Computed values

compound; case; method; remark; result
Ge-Ge bond oxidation by HO2⁻ in water (Ge cluster model Ge(GeH3)2F-GeH3); 3 further explicit waters, etchant at 1 mol/L, multistep oxidation; ωB97M-V/C-PCM//B3LYP-D4; this method missed its lab check; "free energy of the pre-reaction complex with respect to the isolated reactants at 25 °C 12.4 kJ mol⁻¹; ΔGIM relative to the sum of the isolated reactants (adduct intermediate, T = 25 °C) -18.9 kJ mol⁻¹; relative Gibbs energy of TS2 at 25 °C (forming Ge–O, breaking Ge–Ge and O–O, separated reactants = 0) 65.7 kJ mol⁻¹; relative free energy of the product complex (PC) at 25 °C, with the sum of the isolated reactants set to zero -379.2 kJ mol⁻¹"
gaseous HfMeCl; name: chloro(methyl)hafnium; r²SCAN-D4//ωB97X-D3(BJ); -; electronic energy difference (triplet minus singlet) 0.22 eV